Simulation summary

Si diffusion along the (11-21)[1-100] symmetric tilt grain boundary in hcp Ru
functional: DFT (r2SCAN)
remark: this method missed its lab check
energy of the segregated solute minus that at its most stable site in bulk Ru: -0.75 eV